DFT results

[MACE-MPA-0 (machine-learned potential)] TiNbN2 (space group R-3m, #166): mean atomic volume = 10 Å³/atom
[DFT-PBEsol] RuCoSi4 (space group R-3m, #166): mean atomic volume = 14 Å³/atom
[DFT (LDA)] AgSb2AlSe5 (space group P3m1, #156): mean atomic volume = 22 Å³/atom
[DFT-PBE] La2YAlO6 (space group P4/mmm): enthalpy of formation = -3.1 eV per atom
[Tersoff (force field)] ordered Si0.5Ge0.5 (space group P3m1, #156): softest optical mode frequency at q = 0 (negative if unstable) = 77.90 1/cm
[revTPSS] PbHfO3 (space group P4mm, #99): enthalpy of formation = -2.6 eV per atom
[DFT-PBE] GeSiO4 (space group Cmmm): calculated bandgap energy = 2.6 eV
[rigid-ion Morse (force field)] ordered Mg0.5Zn0.5O (space group P4/mmm, #123), -3% biaxial strain in the (001) plane: softest optical mode frequency at q = 0 (negative if unstable) = 198.7 1/cm
[DFT-PBEsol] WMoN2 (space group P-6m2), +2.4% biaxial strain in the (0001) plane, other dimensions held: DOS near E_F (about ±0.4 eV) = 0.469 states/eV per atom, E_strain = 28.26 meV per atom, average in-plane stress (tensile positive) = 19.07 GPa
[DFT-PBEsol] Zr2N2O (space group I4/mmm) (remark: doubtful): CBM effective mass = 0.32 m_0
[DFT-PBE] Cu4Cl3Br (space group P4/mmm) (remark: doubtful): DOS near E_F (about ±0.2 eV) = 0.051 states/eV per atom
[MS2] ordered Al0.5Ga0.5As (space group P3m1, #156): hole effective mass m_h* harmonically averaged over directions = 0.207 m_0